DFT results

Stillinger-Weber (force field) run on Cd5Zn3Te8 [No. 8] finished: K0 = 47 GPa
EAM (force field) run on Co6PtNi [No. 187] finished: K0 = 197 GPa